r2SCAN+rVV10 gives m-phase Hf0.5Zr0.5O2 (P21/c) containing gallium at 6.25% and phosphorus at 6.25% of all cations (zero stress, one Hf14Zr14Ga2P2O64 special quasirandom structure (SQS)) a density of 7.495 g/cm³ and an effective polar phonon frequency of 323 cm-1.
r2SCAN+rVV10 gives SiH2(NEt2)2 adsorbed on chlorinated rutile TiO2(110), with 2.6 terminal Cl and 2.6 bridging Cl per nm² (coverage 0.44 per nm², intact) (remark: the gap nearly closes, so it's sensitive to the cell and method; at best metastable, as a reacted form is lower in r2SCAN+rVV10) a net Bader charge on the adsorbate of 0.22 e and a vacuum level shift on adsorption of -0.62 eV.
HSE06 on r2SCAN geometries predicts that an O atom (bonded to 1 In, 1 Ga and 2 Zn; 3.59 Å from the defect) at an O vacancy holding one H (charge -1; as H on metal; the missing O was bonded to 2 Ga and 2 Zn; nearest metals Ga at 1.6 Å, Zn at 1.7 Å, Zn at 2.0 Å, Ga at 2.5 Å and Zn at 3.4 Å) in amorphous InGaZnO4 (cooled at 3 K/ps) (remark: such values missed their lab check; a learned potential made the glass; it may ionize in a larger cell; metals trap two of the electrons, and in HSE06 such forms are almost never as stable as charge +1; the sign means little, as η is near 1) has a quadrupole coupling C_Q of ¹⁷O of -1.96 MHz.
DFT-HSE06 gives a Fe substitutional on Ge in rutile GeO2 (P42/mnm, #136) (charge +1, spin 3/2, about D2h symmetry, nucleus: O with 1 Fe at 1.84 Å and 2 Ge at 1.90 to 1.97 Å, 1.84 Å from the atom with the most spin, mean of 4 alike) a net p spin on the atom (in its PAW sphere) of 0.023 electrons.
PBEsol on HSE06 geometries predicts that a Ru substitutional on Al in α-Al2O3 (R-3c, #167) (charge +2, spin 3/2, about C3 symmetry, nucleus: Ru with 6 O at 1.89 to 1.96 Å, part of the defect and with the most spin) has a net spin on the atom (in its Voronoi cell) of 1.855 electrons.
DD-r2SCAN predicts that a Ru substitutional on Ti in tetragonal O3SrTi (spin state with total moment 2 μB for defect charge +2 and 3 μB for defect charge +1) (remark: a lower electronic state was found; the carrier changes its orbital on the way; depends on the cell's size; may include a distortion of the host itself; such barriers missed their lab check, and real ones can be far lower) has a classical capture barrier from the configuration-coordinate curves (electron capture at charge +2) of 1.71 eV, a Marcus capture barrier (electron capture at charge +2) of 1.94 eV and a Marcus capture barrier (hole capture at charge +1) of 0.03 eV.
DFT-r2SCAN gives a F interstitial defect in hexagonal NV (P-6m2, #187) (F at its preferred site, with 3 V and 6 N in its coordination shell) a Bader charge of F of -0.66 e and a Bader volume of F of 6.0 Å³.
r2SCAN ΔSCF gives the complex formed by a Sr substitutional on Zr and a Ta substitutional on Zr in monoclinic O2Zr (charge -1, atom: Sr with 7 O at 2.29 to 2.47 Å, part of the defect) (remark: such values missed their lab check, which had only other elements) a core-level Sr 3d binding-energy shift (relative to Sr on Zr's site at charge -2) of 0.27 eV, an initial-state part of the Sr 3d shift (relative to Sr on Zr's site at charge -2) of 0.27 eV and a final-state (screening) part of the Sr 3d shift (relative to Sr on Zr's site at charge -2) of 0.00 eV.
r2SCAN ΔSCF gives an In atom (with a share of the trapped electrons; neighbours O at 2.11, 2.15, 2.17 and 2.32 Å; nearest metal Ga at 2.62 Å; 2.23 Å from the defect) at an O vacancy (charge 0; the missing O was bonded to 2 In and 2 Ga; nearest metals Ga at 1.0 Å, Ga at 2.2 Å, In at 2.2 Å, In at 2.8 Å and Ga at 3.2 Å) in a-InGaO (In:Ga = 1:5) (remark: not checked against measurements; a learned potential made the glass) a core-level In 3d binding-energy shift (relative to its element's mean in the defect-free film) of -0.59 eV.
DFT-PBEsol gives Ca-doped m-Hf0.5Zr0.5O2 (P21/c), 6.25 cat% Ca, with 3.12% compensating O vacancies (polar-phase (001) in-plane lattice, ε∥ = +2%, this phase in its lowest-energy epitaxial orientation, single quasirandom Hf15Zr15Ca2O62 supercell) (remark: not checked against measurements) an energy relative to the polar Pca21 film of -69.2 meV per formula unit.
G0W0@ωB97X-D3(BJ)//ωB97X-D3(BJ) predicts that gaseous SnH3(NEt2) (name: (diethylamido)trihydridotin) has a binding energy of occupied level 1 (counted from the highest, with levels of like energy grouped) of 8.2 eV.
rev-vdW-DF2//r2SCAN+rVV10 predicts that the ligand transfer F* + TiCl4 → Cl* + TiFCl3, which hands Cl to a top Mg atom (originally bonded to 5 F) on (110) MgF2 surface (simulation cell with a 1.58 nm² cross-section parallel to the surface) (remark: not checked against measurements; the ligand ends on another atom) has a reaction energy (from the separated reactants to the separated products) of 0.21 eV.